| formula | space group | method | transverse speed of sound in a polycrystal [km/s] | elastic Debye temperature [K] |
|---|---|---|---|---|
| In₄Al₂P₃As₃ | Cm | PET-OMat-S (machine-learned potential) | 2.659 | 298.0 |
| Eu₄SeS₃ | Pm3̄m | MACE-MPA-0 (machine-learned potential) | 2.351 | 261.1 |